Calculated properties

We ran DFT (r2SCAN) on CoPtAl2 in P2_1 (ε = +1.5% along [100], all other strain components zero) and found that its magnetic moment per atom is 0.3 μB per atom.
We ran LMBJ on PbSiO3 (lead(II) metasilicate) in Pmmn (fixed PbCO3 cell) and found that its direction-averaged hole mass mh (harmonic mean) is 1.206 mₑ.
When cassiterite (tin(IV) oxide) (-0.75% (100) biaxial strain) is calculated with TASK, the conduction-band effective mass is 0.26 mₑ. In experiments on unstrained SnO2 (P42/mnm), the electron mass is 0.3 m_e (density-of-states).
When CdPb4Te5 in I4/mmm is calculated with GFN1-xTB (tight binding), the lowest optical phonon frequency at Γ (imaginary shown as negative) is 19.98 cm-1.
We ran r²SCAN-L on MnFeSe2F2 in Pm and found that its magnetic moment per atom is 1.2 μB per atom.
We ran DFT (r2SCAN) on Sc3Y2Ga2N7 in R3m (+1.2% (0001) biaxial strain) and found that its computed direct band gap is 1.560 eV.
We ran DFT-PBEsol on Pu3Sn in P4mm (+1% (100) biaxial strain) and found that its average volume per atom is 24 A^3/atom.
When ε-molybdic anhydride (ε_[100] = +3%, uniaxial) is calculated with HSE06+BSE, the exciton binding energy (lowest direct state) is 1.509 eV, the lowest bright exciton energy is 3.872 eV and the index of refraction at 589 nm (excitons included) is 2.398. Experimentally, unstrained MoO3 (Pnma) has a refractive index of 2.3.